{"formula": "amorphous SiO2 with 4.1 × 10¹⁴ F atoms/cm²", "case": "etch step (*O)2SiF2 + CHF3(g) → (*O)SiF3 + *OCHF2 (CHF3 breaking the Si-O back bond; once the site has reacted with 1 HF), site: Si, initial bonds: F 1.56 Å, F 1.57 Å, O 1.60 Å, O 1.60 Å, bond broken: 1.60 Å, cell area: 1.45 nm²", "xc": "transition-state theory on HSE06-D3(BJ)//r2SCAN+rVV10 with a CCSD(T) cluster correction", "remark": "r2SCAN+rVV10 missed its lab check on barriers; one patch of a glass that a learned potential made; one site of one small amorphous model; the surface is metastable, as it has a lower form", "log base 10 of the number of barrier crossings per second per open site from the gas at 25 °C and 1 Torr": -42.0, "log base 10 of the number of barrier crossings per second per open site from the gas at 250 °C and 1 Torr": -23.4, "log base 10 of the number of barrier crossings per second per open site from the gas at 600 °C and 1 Torr": -13.3, "log base 10 of the per-second reaction rate constant of the adsorbed species at 25 °C": -34.9, "log base 10 of the per-second reaction rate constant of the adsorbed species at 250 °C": -14.8, "log base 10 of the per-second reaction rate constant of the adsorbed species at 600 °C": -4.0}